compound	space group	system	theory	remark	result
tin indium selenide SnIn2Se4	-	two-dimensional crystal	rev-vdW-DF2	-	N(E) within ~0.2 eV of E_F 0.272 states/eV per atom
nickel zinc carbide Ni2ZnC	Fm-3m	-	revPBE	-	N(E) within ~0.2 eV of E_F 0.871 states/eV per atom; mean carrier speed at the Fermi energy 2.801 10⁵ m/s
Pt4Ni2Ge2Si	Amm2	-3% biaxial strain in (001), no Poisson relaxation	rSCAN	-	N(E) within ~0.2 eV of E_F 0.202 states/eV per atom
MgCuO2	P3m1	-	GGA-PBEsol	doubtful	N(E) within ~0.2 eV of E_F 0.601 states/eV per atom; spin polarization near the Fermi level -29.75 %; maximum site-projected spin moment 0.416 μB
TaSnS2Se2	-	sheet, +1.6% biaxial strain in its plane	MS2	-	N(E) within ~0.2 eV of E_F 0.392 states/eV per atom
Mn3Fe3Sn2 intermetallic	P-6m2	-	GGA-PBE	-	N(E) within ~0.2 eV of E_F 0.742 states/eV per atom; spin polarization near the Fermi level 29.86 %; maximum site-projected spin moment 1.870 μB
SbAlPAs	Pmm2	at 1 GPa	GGA-PBE	-	N(E) within ~0.2 eV of E_F 0.285 states/eV per atom; mean carrier speed at the Fermi energy 5.645 10⁵ m/s
TiW intermetallic	Cmmm	+3% biaxial strain in (010), no Poisson relaxation	GGA-PBE	-	N(E) within ~0.2 eV of E_F 1.530 states/eV per atom; mean carrier speed at the Fermi energy 3.696 10⁵ m/s; strain energy 36.31 meV atom⁻¹; average in-plane normal stress (+ tensile, − compressive) 11.16 GPa
beta-NiZn	Pm-3m	-	GGA-PBE	-	N(E) within ~0.2 eV of E_F 0.598 states/eV per atom; mean carrier speed at the Fermi energy 4.437 10⁵ m/s
Ru3Ir	Pmm2	+1.5% biaxial strain in the (010) plane, other dimensions held	WC	-	N(E) within ~0.2 eV of E_F 0.851 states/eV per atom; mean carrier speed at the Fermi energy 5.562 10⁵ m/s
ordered W0.6Mo0.4	Fmmm	biaxial ε_∥ = +2%, (001) plane	GGA-PBE	-	N(E) within ~0.2 eV of E_F 0.519 states/eV per atom; strain energy 18.99 meV atom⁻¹; average in-plane normal stress (+ tensile, − compressive) 9.037 GPa
HgTi3 intermetallic	Pm-3m	-	SCAN	-	N(E) within ~0.2 eV of E_F 1.251 states/eV per atom
orthorhombic NiSi	Pnma	biaxial ε_∥ = +2%, (001) plane	rev-vdW-DF2	-	N(E) within ~0.2 eV of E_F 0.261 states/eV per atom
monoclinic BaBiO3	C2/m	+3.38% [100]/[010] shear strain	PBE+D4	-	N(E) within ~0.2 eV of E_F 0.043 states/eV per atom; strain energy 2.117 meV atom⁻¹; shear stress τ 1.039 GPa
lead silicide PbSi2	I-4m2	constrained to the SnSi2 lattice	GGA-PBE	doubtful	N(E) within ~0.2 eV of E_F 0.059 states/eV per atom
C15 NaAu2	-	under 2.5 GPa pressure	LDA (VWN)	-	N(E) within ~0.2 eV of E_F 0.225 states/eV per atom